First-principles data

With LDA, we obtain for SnPbSSe in Pmc21 a volume of 25 Å³ per atom.